With r²SCAN ΔSCF on r²SCAN+rVV10 geometries, we obtain for a surface Ga atom (bonded to 3 As, and to Br of the adsorbate; 0.2 Å below the adsorbate-free surface's top heavy atom) beside reacted HBr (split into Br (on Ga) and H (on As)) on bare, unpassivated (110) GaAs (coverage 0.74 × 10¹⁴ cm⁻²) (remark: its lab check passed, but had no case like this; other products may be lower) a core-level Ga 2p3/2 binding-energy shift (relative to the substrate's own line) of -0.25 eV, an initial-state part of the Ga 2p3/2 shift (relative to the substrate's own line) of -0.57 eV and a final-state (screening) part of the Ga 2p3/2 shift (relative to the substrate's own line) of 0.32 eV.

With r²SCAN ΔSCF on r²SCAN+rVV10 geometries, we obtain for a surface Ga atom (bonded to 3 N, and to O of the adsorbate; 0.1 Å above the adsorbate-free surface's top heavy atom) beside reacted EtOH (split into C2H5O (on Ga) and H (on N)) on bare, unpassivated (10-10) GaN (coverage 1.01 × 10¹⁴ cm⁻²) (remark: its lab check passed, but had no case like this; other products may be lower) a core-level Ga 2p3/2 binding-energy shift (relative to the substrate's own line) of 0.18 eV, an initial-state part of the Ga 2p3/2 shift (relative to the substrate's own line) of -0.20 eV and a final-state (screening) part of the Ga 2p3/2 shift (relative to the substrate's own line) of 0.38 eV.

Calculations on a surface Ga atom (bonded to 4 O, and to O of the adsorbate; 1.6 Å below the adsorbate-free surface's top heavy atom) beside reacted H2O (split into OH (on Ga and In) and H (on O)) on bare, unpassivated amorphous InGaZnO4 (coverage 0.86 × 10¹⁴ cm⁻²) with PBEsol ΔSCF on r²SCAN+rVV10 geometries (remark: its lab check passed, but had no case like this; one small patch, and a learned potential made the glass; other products may be lower) yield a core-level Ga 2p3/2 binding-energy shift (relative to the substrate's own line) of 0.99 eV.

With HSE06 ΔSCF on r²SCAN+rVV10 geometries, we obtain for a surface Ga atom (bonded to 2 F and 3 O; 1.6 Å below the surface's top heavy atom; one of 4 alike) of fluorinated β-Ga2O3(010), with 2.9 terminal F and 8.7 bridging F per nm² (remark: its lab check passed, but had no case like this; the surface is metastable, as it has a lower form) a core-level Ga 2p3/2 binding-energy shift (relative to the substrate's own line) of 0.07 eV.